Computed values

crystal, case, theory, remark, deformation energy of the surface [eV], deformation energy of the adsorbate [eV], "interaction term of the adsorption energy, with adsorbate and surface in their deformed geometries [eV]", E_c^nl contribution to E_ads [eV]
HNEt2 adsorbed on α-cristobalite SiO2(101) with 4.9 single silanols per nm², "coverage 0.61 × 10¹⁴ cm⁻², molecular state", r²SCAN+rVV10, "at best metastable, as a reacted form is lower in r2SCAN+rVV10", 0.24, 0.01, -1.22, -0.30